Simulation summary

Compound  Symmetry  Theory  Density of states within about 0.2 eV of the Fermi level [states/eV per atom]  Mean Fermi velocity [10⁵ m/s]
AlMoWTi  F-43m  AM05  1.031  2.520